First-principles data

an O vacancy near the interface of amorphous Al2O3 on amorphous SiO2, 3.0 Å into the amorphous SiO2 from interface 2, at a site bonded to 2 Si | HSE06 (remark: one site in one model; a metastable level; this method missed its lab check) | defect level (+1/0) above EV of a-Al2O3 2.16 eV | conduction band minimum of amorphous Al2O3 minus the (+1/0) charge transition level 3.28 eV | defect level (+1/0) above EV of a-SiO2 2.65 eV | conduction band minimum of amorphous SiO2 minus the (+1/0) charge transition level 4.82 eV